Within DFT-HSE06, Y8Cu5AuZn2 (I4/mmm) (remark: doubtful: it includes the strain energy of another functional's geometry) is found to have an energy of mixing from Y4Au3Zn and Y4Cu3Zn in the P4/mmm structure of -1.239 meV/atom.